chalcopyrite silver gallium sulfide (I-42d) / r²SCAN / electronic contribution to the dielectric constant from r2SCAN: 6.26; vs experiment: electronic permittivity 5.7 (chalcopyrite)
AlC3Si28 (I-43m) / r²SCAN / heat of formation: 0.1 eV per atom
yttrium indium oxide Y3InO6 (P1), (100) slab / r²SCAN (remark: may be polar) / surface formation energy: 1.5 J m⁻²
intermetallic Fe2CoAl (Immm), (112) slab / BEEF-vdW, on RPBE's structures / H adsorption energy (BEEF-vdW): -0.50 eV / E_ads of CO (BEEF-vdW): -1.61 eV / BEEF-vdW adsorption energy difference E_ads(H) − E_ads(CO): 1.12 eV